With LAK, we obtain for TaNb₂Zr₃Ge₄ in P2/m a DOS near EF (about ±0.4 eV) of 0.337 states/eV per atom.
With r2SCAN, we obtain for the (0 0 1) facet of Ga₂Ti₃N in P4₁32 (8.5 Å thin film) a DOS near EF (about ±0.2 eV) of 0.642 states/eV per atom.
With PBEsol, we obtain for the (11-20) surface of Fe2Si in P-3m1 (7.8 Å film) an average nearest-neighbor distance ⟨dNN⟩ of 2.346 Å, an extent of the slab's atomic coordinates along the surface normal of 5.985 Å and a smallest interatomic separation of 2.316 Å.
With LDA, we obtain for InTiO2 in C2/m a calculated band gap of 0.00 eV.
Calculations on a Ga atom occupying a Sn lattice site in SnSi₃CGe₃ in R3m (1/4 substitution) with GFN1-xTB (tight binding) yield a DOS near EF (about ±0.4 eV) of 0.213 states/eV per atom.
With PBEsol, we obtain for PtCa₃Sr in Pm3̄m a Poisson's ratio νH in the Hill approximation of 0.264.
Calculations on a Nb atom occupying a W lattice site in a sheet of WAg₂Se₄ (1/4 substitution) with BEEF-vdW yield a work function of 5.74 eV.
With vdW-DF-cx, we obtain for the (1 1 0) facet of Ir₂HfSc in P4/mmm (11.0 Å thin film) (remark: doubtful: it includes the strain energy of another functional's geometry) a surface energy per unit area of 2.20 J/m2.
With PBEsol, we obtain for Rb2SrSn2Se4 in C2/m a G_VRH of 10.87 GPa, a Hill-averaged Young's modulus of 27.96 GPa, a Poisson's ratio νH in the Hill approximation of 0.286, a polycrystalline longitudinal sound velocity of 2.791 km/s and an isotropic aggregate VS of 1.527 km/s.
With HSE06, we obtain for a neutral Ca vacancy defect (4-fold site) in Ca₅Ge₃ in I4/mcm (32-atom host supercell) (remark: doubtful: the average over energy may be far from the value at the Fermi level itself, and can even change the other way) a DOS near EF (about ±0.4 eV) of 0.464 states/eV per atom.
With HSE06, we obtain for a Ga atom occupying a Sn lattice site (site 1 of 3) in Sn₄In₃AgBa₂ in C222 (1/12 substitution) a substitution energy E_sub of -0.25 eV.
Calculations on Zn₂Cd₂MgSe₅ in R3m with BLYP yield an orientationally averaged effective hole mass (harmonic average) of 0.312 m_0.